Computed values

According to HSE06 hybrid DFT, the Ca_Ga-Be_Ga associate in beta-Ga2O3 (C2/m) (lowest-energy configuration for each charge state) (remark: the supercell may bias an open shell's anisotropy; not checked against measurements) has a strain derivative of the defect formation energy, dE_f/dε, for biaxial tension in the (001) plane, q = -1, EF at the VBM of -91 meV/% and a slope of defect formation energy vs. tensile strain, uniaxial stress along [100], charge -1, Fermi level at the valence band edge of -34 meV/%. At the HSE06 ΔSCF on r²SCAN+rVV10 geometries level, a surface Zn atom (bonded to 2 O, and to Cl of the adsorbate; 0.1 Å above the adsorbate-free surface's top heavy atom) beside the adsorbed product of the step TiCl3* → TiCl2* + Cl* (earlier: TiCl4 dissociates at its bond to Cl) on clean wurtzite ZnO(10-10) (coverage = 0.75/nm2) (remark: its lab check passed, but had no case like this; the product may have lower forms) shows a binding energy offset of the zinc 2p3/2 photoemission peak from the substrate's own peak of 1.59 eV.